TaVB3 (Cmcm), dilute Cu solute; DFT (r2SCAN); copper heat of solution: 1.30 eV; solution energy of Cu at the solubility limit: 1.30 eV; V(cell with one Cu solute) − V(pristine cell): 0.3 Å3; ΔH_sol(saturation) − ΔH_sol(elemental reference): 0.00 eV
Zr6N5 (C2/m), dilute Cu solute; DFT (r2SCAN); copper heat of solution: 1.67 eV; solution energy of Cu at the solubility limit: 2.08 eV; V(cell with one Cu solute) − V(pristine cell): 11.5 Å3; ΔH_sol(saturation) − ΔH_sol(elemental reference): 0.41 eV